The reaction Mo(NtBu)2(NMe2)2 → Mo(NtBu)2(NMe2)* + NMe2* (Mo(NtBu)2(NMe2)2 = bis(tert-butylimido)bis(dimethylamido)molybdenum) at a full inhibitor layer of trimethoxy(propyl)silane (bound by Si(nPr)(OMe)3 → SiC5H13O2* + CH3O*; 1.7 per nm²) on clean TiN(100) surface (1.78 nm² surface unit cell) was studied in r2SCAN+rVV10 (remark: its electronic state is in doubt), where its Bader partial charge on the reacting Ti atom in the transition-state structure equals 1.95 e, its Bader partial charge on the reacting Mo atom in the transition-state structure equals 2.00 e and its Bader partial charge on the reacting N atom in the transition-state structure equals -1.14 e.
The ligand transfer F* + Si(CH3)4 → CH3* + SiF(CH3)3, which hands CH3 to a top Ti atom (originally bonded to 4 O and 2 F) on fluorinated anatase TiO2(101), with 10.3 F per nm² (1.16 nm² cell) was studied in r2SCAN+rVV10, where its net Bader charge on the reacting Ti atom at the saddle point equals 2.29 e, its net Bader charge on the reacting F atom at the saddle point equals -0.72 e, its net Bader charge on the reacting Si atom at the saddle point equals 2.87 e and its net Bader charge on the reacting C atom at the saddle point equals -0.36 e.
The reaction Ti(NMe2)4 → Ti(NMe2)3* + NMe2* (dissociative adsorption) on 0.25 ML O(hcp)/Ru(0001) in the (2×2) phase (surface cell area 1.01 nm²) was studied in r2SCAN+rVV10 (remark: crowded by its periodic images; other bonds change too; the saddle covers only a later part of the step), where its q_Bader of the reacting Ti atom at the TS equals 2.04 e and its q_Bader of the reacting N atom at the TS equals -1.06 e.
The reaction TiCl4 → TiCl3* + Cl* (dissociative adsorption) on bare Rh(111) (0.99 nm² cell) was studied in r2SCAN+rVV10 (remark: r2SCAN+rVV10's magnetism here may be an artefact), where its q_Bader of the reacting Ti atom at the TS equals 1.79 e and its q_Bader of the reacting Cl atom at the TS equals -0.48 e.
The reaction Hf(NEtMe)4 → Hf(NEtMe)3* + NEtMe* (with further changes of bonds; Hf(NEtMe)4 = tetrakis(ethylmethylamido)hafnium) on bare C54-TiSi2(001) (1.57 nm² cell) was studied in r2SCAN+rVV10 (remark: other bonds change too; the saddle may be that of another motion; the slab has a lower form), where its Bader partial charge on the reacting Ti atom in the transition-state structure equals 1.40 e, its Bader partial charge on the reacting Hf atom in the transition-state structure equals 2.10 e and its Bader partial charge on the reacting N atom in the transition-state structure equals -1.21 e.